compound & space group & case & functional & substitution energy E$_{sub}$ [eV] \\
\hline
La2SnI2 & R-3m & Bi substituting for La, 1 in 14 & PET-OMat-S+D3(BJ) (machine-learned potential) & 1.83 \\